Sc₂Ge₂S₅ in P3̄m1 | LDA | theoretical band gap: 0.89 eV
Sc₂AlGa₂N₅ in R3m | AM05 | theoretical smallest direct gap: 2.084 eV
wurtzite AlN in P63mc, +0.8% biaxial strain in the (11-20) plane | PBEsol | strain normal to the (11-20) plane: -0.489 %
PdVSi₂ in Pmc2₁ | PET-OMat-S (machine-learned potential) (remark: without LO-TO splitting) | top optical phonon: 407 cm-1